Computed values

| Compound | Space group | Theory | Mean on site force constant (La) [N/m] | Mean on site force constant (Fe) [N/m] | Mean on site force constant (Si) [N/m] | Mean on site force constant (S) [N/m] |
|---|---|---|---|---|---|---|
| La3FeSiS7 | P63 | r2SCAN | 113 | 35 | 305 | 121 |